Simulation summary

hafnium(IV) silicate (I41/amd), hydrogen–vacancy defect pair (H_i–V_Hf), lowest-energy configuration for each charge state by hybrid DFT (HSE06) (remark: not checked against measurements) -> lowest principal value of the force dipole tensor at defect charge q = -3, Fermi level at the top of the valence band (positive when it dilates the crystal) 10.9 eV, intermediate principal double-force moment of the defect (elastic dipole, positive = expansive), charge -3, Fermi level at the top of the valence band 12.9 eV, P_1 in the -3 charge state for E_F = E_v (elastic dipole principal values ordered P_1 ≥ P_2 ≥ P_3, positive for dilatation of the crystal) 21.9 eV
alpha-quartz SiO2 (P3221), interstitial B, in the lowest form on its migration path by DFT-PBEsol (remark: a rival form or path lies close; not checked against measurements) -> lowest principal value of the force dipole tensor at defect charge q = +3, Fermi level at the top of the valence band (positive when it dilates the crystal) -3.0 eV, intermediate principal double-force moment of the defect (elastic dipole, positive = expansive), charge +3, Fermi level at the top of the valence band -1.8 eV, P_1 in the +3 charge state for E_F = E_v (elastic dipole principal values ordered P_1 ≥ P_2 ≥ P_3, positive for dilatation of the crystal) -1.0 eV